ZrHfO4 (P-4m2), +1.6% uniaxial strain along [110], other dimensions held by DFT (PBEsol) -> static dielectric constant 87.7; vs experiment: Hf0.5Zr0.5O2 (alloy, Pca21): static permittivity = 33.66 (at 100 kHz, 12 nm ALD ferroelectric film between TiN electrodes, annealed at 500 °C, from butterfly-shaped voltage sweep, capacitance-voltage)
NbTiSr2O6 (P4/mmm) by DFT (PBE) (remark: doubtful: the k-mesh, or the interpolation on it, may be too coarse) -> D(E) averaged from about 0.2 eV below to about 0.2 eV above EF 0.210 states/eV per atom
GaInAsSb (R3m), at 4 GPa by PET-OMat-S (machine-learned potential) -> lowest zone-center optical phonon frequency (negative if imaginary) 33.35 cm-1
Zn3CdMg2O6 (Pmmm) by PBE0@PBE -> computed electronic band gap 3.29 eV
Cd4PbSe5 (Imm2), +1.5% biaxial strain in the (010) plane by PET-OMAD-S (machine-learned potential) -> mean atomic volume 30.3 Å3/atom
SnTaBa2O6 (P4/mmm) by DFT (PBEsol) -> mean atomic volume 14.9 Å3/atom
Ba2Sb (I4/mmm) by DFT (PBE) -> lattice constant a 5.288 Å, lattice constant c 19.04 Å, ρ_calc 4.945 g/cm³, mean nearest-neighbour distance 3.585 Å, minimum first-shell coordination distance d_min of Sb 3.544 Å, longest Sb–neighbour distance in the first coordination sphere 3.844 Å; vs experiment: a = 5.22, c = 18.46 Å (La2Sb type, X-ray diffraction), density = 5.23 g/cm³ (La2Sb type, X-ray diffraction)
MgZn4O5 (I-4m2) by SevenNet-0 (machine-learned potential) (remark: without LO-TO splitting) -> highest optical phonon frequency at Γ 590 cm-1
In3PSb2 (P3m1) by DFT (PBE) -> D(E) averaged from about 0.2 eV below to about 0.2 eV above EF 0.060 states/eV per atom
NiPtCoFe (Pmmm), +1.5% shear strain between [010] and [100] by SevenNet-l3i5 (machine-learned potential) -> energy relative to the unstrained structure 1.001 meV/atom, tangential stress 1.745 GPa
Ga3InSc2N6 (Pm), +1.5% biaxial strain in the (010) plane by PET-OMat-S (machine-learned potential) -> mean atomic volume 11.2 Å3/atom
HgCdTe2 (P3m1), at 2 GPa by PW91 -> mean atomic volume 34.8 Å3/atom
Cu2ZrP2 (P-3m1) by DFT (LDA) -> D(E) averaged from about 0.2 eV below to about 0.2 eV above EF 0.140 states/eV per atom
AgCu11Al4 (P-4m2) by EAM (force field) (remark: doubtful: it relaxed to a cell whose proportions differ from the given one's by over 8%) -> mean atomic volume 13.7 Å3/atom
AlB3N4 (Imm2), at 0.5 GPa by GFN1-xTB (tight binding) -> effective mass of electrons 1.10 m_0
LuS (P63/mmc) by r2SCAN+D3(BJ) -> computed electronic band gap 0.00 eV
HgSrPCl (Pmm2) by MACE-MPA-0 (machine-learned potential) -> lowest zone-center optical phonon frequency (negative if imaginary) 38.48 cm-1
Mg2Sb2Te5 (P-3m1), on the lattice of Cd2Sb2Te5 by PBE+D3(BJ) -> mean nearest-neighbour distance 2.970 Å, average distance from the Mg site to its 6 nearest neighbors 2.966 Å
SnGe3 (Cm), +1.5% shear strain between [001] and [100] by SevenNet-l3i5 (machine-learned potential) -> energy relative to the unstrained structure 0.347 meV/atom, tangential stress 0.278 GPa
ZnSn2CuO4 (P4mm), at 4 GPa by rVV10 -> D(E) averaged from about 0.2 eV below to about 0.2 eV above EF 0.230 states/eV per atom
ZrN (P63/mmc), -1.5% biaxial strain in the (0001) plane by DFT (r2SCAN) (remark: doubtful) -> Fermi-surface average of vF 4.834 10⁵ m/s
InAuK2I6 (P4/mmm) by DFT (PBE) -> mean atomic volume 42.2 Å3/atom
inverse spinel Ga2MgO4 (Imma) by PET-OMAD-S (machine-learned potential) -> mean atomic volume 10.2 Å3/atom
Y2GaN3 (Cm) by DFT (PBEsol) (remark: doubtful) -> direction-averaged hole mass mh (harmonic mean) 2.524 m_0
Fe2PtNi9 (P4/mmm), +3% biaxial strain in the (001) plane by DFT (PBEsol) -> total magnetic moment per atom 0.95 Bohr magnetons per atom
GaB2N2P (P3m1), at 15 GPa by DFT (PBEsol) -> mean atomic volume 9.2 Å3/atom
Al6PAs3Sb2 (Pmm2) by DFT (LDA) -> computed minimum direct band gap 0.755 eV
CSi2O6 (C222) by LDA+U -> effective mass of electrons 0.78 m_0
Ni3Co (R-3m), +1.5% biaxial strain in the (0001) plane by PET-OMat-S (machine-learned potential) -> mean atomic volume 11.0 Å3/atom
GaAlN2 (P-6m2) by PBE+D3(BJ) -> ρ_calc 3.429 g/cm³, mean nearest-neighbour distance 1.824 Å, lattice constant a 3.160 Å, lattice constant c 6.987 Å, average distance from the Ga site to its 3 nearest neighbors 1.824 Å
NiCo7 (Pmm2) by LAK -> D(E) averaged from about 0.2 eV below to about 0.2 eV above EF 0.701 states/eV per atom, spin polarisation of the electronic states near the Fermi level -69.47 %, largest on-site spin moment 1.901 Bohr magnetons
CrAuO2 (R-3m), on the lattice of AgCrO2 by DFT (r2SCAN) -> lowest zone-center optical phonon frequency (negative if imaginary) 113.5 cm-1